First-principles data

r²SCAN+rVV10 gives LaAlO3 in its perovskite form ((001) film, 0% epitaxial strain, C2/c structure) (remark: not checked against measurements; its symmetry isn't settled) a strain energy relative to the stress-free cell of 0.2 meV per formula unit and a mean in-plane stress (positive if tensile) of 0.1 GPa. DFT-LDA gives perovskite SrTiO3 with 3 Ba for Sr in 4 formula units (lowest arrangement found, (110) film at +2% biaxial strain, space group Pm) (remark: not checked against measurements; for one orientation of the dopants) a strain energy relative to the stress-free cell of 45.0 meV per formula unit and a mean in-plane stress (positive if tensile) of 5.6 GPa. GGA-PBEsol gives anatase TiO2 ((100) film at -1% biaxial strain, space group Imma) (remark: not checked against measurements) a strain energy relative to the stress-free cell of 6.5 meV per formula unit and a mean in-plane stress (positive if tensile) of -3.1 GPa. r²SCAN+rVV10 predicts that TiO2:Sc (rutile, 2 Sc_Ti + 1 V_O in 8 f.u.) ((101) film strained to lattice-match MoO2, minimum-energy configuration among those sampled, P1 space group) (remark: not checked against measurements) has a strain energy relative to the stress-free cell of 38.5 meV per formula unit, a mean in-plane stress (positive if tensile) of 6.2 GPa, a strain imposed on the film's plane through the basal lattice constant (positive if tensile) of 4.55 % and a strain imposed on the film's plane through lattice constant c (positive if tensile) of -8.97 %.